formula, symmetry, system, functional, result
tetragonal SrMn2C2(100) surface, I4/mmm, slab thickness = 7.1 Å, optPBE-vdW, density of states N(E) averaged over approximately EF ± 0.2 eV 0.769 states/eV per atom; spin polarization near the Fermi level -32.61 %; maximum local spin moment 2.137 μ_B
rhombohedral NbMo6(10-10) surface, R-3, slab thickness = 10.2 Å, GGA-PBEsol, density of states N(E) averaged over approximately EF ± 0.2 eV 0.776 states/eV per atom
MnPtCuAl, -, "(110) thin film, film thickness ~11 Å", HISS, density of states N(E) averaged over approximately EF ± 0.2 eV 0.305 states/eV per atom; spin polarization near the Fermi level -9.48 %; maximum local spin moment 4.496 μ_B
Zr2NbSe6, C2/m, "sheet, 1 layer", BEEF-vdW, density of states N(E) averaged over approximately EF ± 0.2 eV 0.392 states/eV per atom